Calculated properties

crystal; symmetry; functional; result
Mg8Fe2O11; P-1; DFT-r2SCAN; cell volume per atom 9.7 Å^3/atom
Y4FeAs4O; R-3m; r2SCAN+rVV10; "max. atomic moment 2.96 μB; saturation magnetisation μ_0M_s 0.00 T; magnitude of the spin polarisation P at the Fermi energy 0.00 %; FM stabilisation energy against the most favourable competing order -110 meV per magnetic atom"